HSE06 predicts that the Pt4Sc5Zn (110) surface (P4/mmm, no. 123) (9.4 Å film) has an electron work function of 3.73 eV.